{"compound": "AgLiCl2", "space_group": "R-3m", "system": "-1% uniaxial strain along [0001]", "method": "MACE-MPA-0+D3(BJ) (machine-learned potential)", "mean atomic volume [Å^3/atom]": 18.5}
{"compound": "TiSi2O6", "space_group": "C222, #21", "method": "r2SCAN", "heat of formation [eV per atom]": -3.06}
{"compound": "WSeTe", "system": "2D form, +1% in-plane biaxial strain", "method": "PBEsol", "average nearest-neighbour interatomic distance [Å]": 2.597, "thickness t measured between outermost atomic centres [Å]": 3.462, "shortest bond length from Te to its first coordination sphere [Å]": 2.704, "distance from tellurium to the furthest atom in its first coordination sphere [Å]": 2.704}
{"compound": "Na3SI", "space_group": "R3, #146", "system": "lattice parameters set to Ag3SI values", "method": "PBE", "single-crystal elastic constant C13 [GPa]": 38.68, "single-crystal elastic constant C33 [GPa]": 60.92, "single-crystal elastic constant C44 [GPa]": 12.46, "Poisson's ratio from the Hill-averaged bulk and shear moduli": 0.387, "polycrystalline longitudinal elastic wave velocity vl [km s⁻¹]": 4.422, "transverse elastic wave velocity in the polycrystal [km s⁻¹]": 1.901}
{"compound": "KNi2PBr", "space_group": "I4mm, #107", "system": "under 4 GPa pressure", "method": "PBE", "cell parameter a [Å]": 3.607, "unit-cell parameter c [Å]": 14.50, "theoretical density [g/cm^3]": 4.707, "average nearest-neighbour interatomic distance [Å]": 2.499, "shortest bond length from Ni to its first coordination sphere [Å]": 2.175, "distance from nickel to the furthest atom in its first coordination sphere [Å]": 2.175}
{"compound": "rutile-type zirconia", "system": "biaxially strained by -2.25% in the (001) plane", "method": "PET-OMat-S+D3(BJ) (machine-learned potential)", "energy relative to the unstrained structure [meV per atom]": 13.79, "average in-plane stress (σxx + σyy)/2 (tensile > 0) [GPa]": -7.832}
{"compound": "ordered In0.75Ga0.25N", "space_group": "Pm, #6", "system": "biaxially strained by -2% in the (001) plane", "method": "r2SCAN", "mean atomic volume [Å^3/atom]": 14.2}
{"compound": "PtTa4C4Sn", "space_group": "P3m1", "method": "MACE-MPA-0 (machine-learned potential)", "single-crystal elastic constant C44 [GPa]": 9.05, "Poisson's ratio from the Hill-averaged bulk and shear moduli": 0.457, "polycrystalline longitudinal elastic wave velocity vl [km s⁻¹]": 3.467, "transverse elastic wave velocity in the polycrystal [km s⁻¹]": 0.976, "Debye temperature derived from elastic moduli [K]": 132.3}